Task: estimate the DSH+SOC result for CsRb5Au2Br4 (space group C2/m) (-1% biaxial strain in the (001) plane).
Answer: calculated smallest direct gap 4.764 eV